KAsSe₂ (Cc, no. 9) / r2SCAN+rVV10 and r2SCAN (remark: signs depend on the cell's orientation) / piezoelectric coefficient d11: 6.7 pC/N / piezoelectric coefficient d12: -3.8 pC/N / piezoelectric coefficient d13: 0.9 pC/N / piezoelectric coefficient d15: -6.7 pC/N / piezoelectric coefficient d24: 6.7 pC/N / piezoelectric coefficient d26: 3.6 pC/N
PbRe₂O₈ (P31m, no. 157) / r²SCAN (remark: signs depend on the cell's orientation) / piezoelectric coefficient d11: 14.0 pC/N / piezoelectric coefficient d15: -29.0 pC/N / piezoelectric coefficient d31: 1.1 pC/N / piezoelectric coefficient d33: -41.0 pC/N
CuAl₅Se₈ (C2, no. 5) / r²SCAN (remark: signs depend on the cell's orientation) / piezoelectric coefficient d14: 0.4 pC/N / piezoelectric coefficient d16: 1.6 pC/N / piezoelectric coefficient d21: 1.3 pC/N / piezoelectric coefficient d22: -0.8 pC/N / piezoelectric coefficient d23: -0.8 pC/N / piezoelectric coefficient d25: -0.4 pC/N
CuGaTeSe (Cc, no. 9) / r2SCAN+rVV10 and r2SCAN (remark: signs depend on the cell's orientation) / piezoelectric coefficient d31: 0.9 pC/N / piezoelectric coefficient d32: -0.7 pC/N / piezoelectric coefficient d33: 0.0 pC/N / piezoelectric coefficient d35: -0.2 pC/N
ZnAl₂SeS₃ (P1, no. 1) / r²SCAN (remark: signs depend on the cell's orientation) / piezoelectric coefficient d21: 0.1 pC/N / piezoelectric coefficient d22: -0.1 pC/N / piezoelectric coefficient d23: 0.1 pC/N / piezoelectric coefficient d24: -0.3 pC/N / piezoelectric coefficient d25: -3.1 pC/N / piezoelectric coefficient d26: 0.1 pC/N
Sr₂FeAl₃O₈ (P2₁, no. 4) / r2SCAN+U and HSE06 (remark: signs depend on the cell's orientation) / piezoelectric coefficient d34: 0.5 pC/N / piezoelectric coefficient d36: -3.0 pC/N
gamma-CaSO₄ (P6₄22, no. 181) / r²SCAN (remark: signs depend on the cell's orientation) / piezoelectric coefficient d14: 0.9 pC/N
Na₂In₂SiS₆ (Cc, no. 9) / r²SCAN (remark: signs depend on the cell's orientation) / piezoelectric coefficient d31: -5.0 pC/N / piezoelectric coefficient d32: 8.8 pC/N / piezoelectric coefficient d33: -6.0 pC/N / piezoelectric coefficient d35: -10.1 pC/N